Formula & Space group & Theory & Result \\
\hline
Zr3CN2 & Immm & DFT (r2SCAN) & ε″ (interband, 3 eV) 2.5; ε″ (interband, 5 eV) 8.9 \\
tetragonal Hf2PdTa & P4/mmm, #123 & DFT (r2SCAN) & ε″ (interband, 3 eV) 9.4; ε″ (interband, 5 eV) 11 \\
Hf6MoPd & I4/mmm & DFT (r2SCAN) & ε″ (interband, 3 eV) 15; ε″ (interband, 5 eV) 9.4 \\
orthorhombic CrNbV & Imma, #74 & DFT (r2SCAN) & ε″ (interband, 3 eV) 21; ε″ (interband, 5 eV) 13 \\
Hf2S & P-3m1 & DFT (r2SCAN) & ε″ (interband, 3 eV) 14; ε″ (interband, 5 eV) 9.7 \\
Sc2HfCo3 & P4/mmm & DFT (r2SCAN) & ε″ (interband, 3 eV) 18; ε″ (interband, 5 eV) 12 \\
Mg8Ru & I4/mmm & DFT (r2SCAN) & ε″ (interband, 0.5 eV) 83; ε″ (interband, 0.75 eV) 60; ε″ (interband, 1 eV) 40; ε″ (interband, 1.25 eV) 33; ε″ (interband, 1.5 eV) 38; ε″ (interband, 2 eV) 31 \\
orthorhombic AgHfZn2 & Cmcm, #63 & DFT (r2SCAN) & ε″ (interband, 0.5 eV) 51; ε″ (interband, 0.75 eV) 41; ε″ (interband, 1 eV) 39; ε″ (interband, 1.25 eV) 33; ε″ (interband, 1.5 eV) 25; ε″ (interband, 2 eV) 19 \\
orthorhombic AlFe2Mn & Immm, #71 & DFT (r2SCAN) & ε″ (interband, 0.5 eV) 62; ε″ (interband, 0.75 eV) 57; ε″ (interband, 1 eV) 47; ε″ (interband, 1.25 eV) 32; ε″ (interband, 1.5 eV) 29; ε″ (interband, 2 eV) 27 \\
Zr2CN & R-3m & DFT (r2SCAN) & ε″ (interband, 3 eV) 5.8; ε″ (interband, 5 eV) 8.8 \\
orthorhombic CuGe2Mg2Ni & Ibam, #72 & DFT (r2SCAN) & ε″ (interband, 3 eV) 14; ε″ (interband, 5 eV) 8.5 \\
orthorhombic Au2CoSc5 & Pbam, #55 & DFT (r2SCAN) & ε″ (interband, 0.5 eV) 70; ε″ (interband, 0.75 eV) 41; ε″ (interband, 1 eV) 30; ε″ (interband, 1.25 eV) 23; ε″ (interband, 1.5 eV) 21; ε″ (interband, 2 eV) 18 \\
Sc2RhGe & P21/m & DFT (r2SCAN) & ε″ (interband, 3 eV) 14; ε″ (interband, 5 eV) 10 \\
monoclinic CuPdTe3 & P2_1/m, #11 & r2SCAN+rVV10 & ε″ (interband, 0.5 eV) 64; ε″ (interband, 0.75 eV) 57; ε″ (interband, 1 eV) 48; ε″ (interband, 1.25 eV) 42; ε″ (interband, 1.5 eV) 31; ε″ (interband, 2 eV) 19 \\
orthorhombic GaSiSrZn2 & Imm2, #44 & DFT (r2SCAN) & ε″ (interband, 0.5 eV) 40; ε″ (interband, 0.75 eV) 19; ε″ (interband, 1 eV) 12; ε″ (interband, 1.25 eV) 13; ε″ (interband, 1.5 eV) 13; ε″ (interband, 2 eV) 19 \\
monoclinic Ga2InMg8 & C2/m, #12 & DFT (r2SCAN) & ε″ (interband, 3 eV) 8.9; ε″ (interband, 5 eV) 1.4 \\
trigonal AuCuGa2Hf2 & P3m1, #156 & DFT (r2SCAN) & ε″ (interband, 3 eV) 14; ε″ (interband, 5 eV) 11 \\
rhombohedral Ag2Al7Ca3 & R-3m, #166 & DFT (r2SCAN) & ε″ (interband, 3 eV) 13; ε″ (interband, 5 eV) 4.3 \\
tetragonal AgAs2PdSr & P4/nmm, #129 & DFT (r2SCAN) & ε″ (interband, 3 eV) 7.4; ε″ (interband, 5 eV) 6.9 \\
tetragonal Cd3OsSc4 & P4/mmm, #123 & DFT (r2SCAN) & ε″ (interband, 3 eV) 11; ε″ (interband, 5 eV) 10 \\
orthorhombic AuSr & Pnma, #62 & DFT (r2SCAN) & ε″ (interband, 0.5 eV) 33; ε″ (interband, 0.75 eV) 35; ε″ (interband, 1 eV) 39; ε″ (interband, 1.25 eV) 26; ε″ (interband, 1.5 eV) 15; ε″ (interband, 2 eV) 6.8 \\
trigonal Bi4CuTe7 & P-3m1, #164 & r2SCAN+rVV10 & ε″ (interband, 3 eV) 25; ε″ (interband, 5 eV) 3.4 \\
orthorhombic GaNi2Y2 & Immm, #71 & DFT (r2SCAN) & ε″ (interband, 3 eV) 10; ε″ (interband, 5 eV) 6.8 \\
cubic CoGeRuTi & F-43m, #216 & DFT (r2SCAN) & ε″ (interband, 0.5 eV) 31; ε″ (interband, 0.75 eV) 17; ε″ (interband, 1 eV) 5.8; ε″ (interband, 1.25 eV) 11; ε″ (interband, 1.5 eV) 18; ε″ (interband, 2 eV) 11 \\